At the LDA level, the (110) surface of tetragonal RuCuAl$_2$ (P4/mmm) (8.5 Å thick film) shows a work function of 5.0 eV. According to PBEsol, orthorhombic SiC (silicon carbide) (Pmma) has a density of states within about 0.4 eV of the Fermi level of 0.151 states/eV per atom.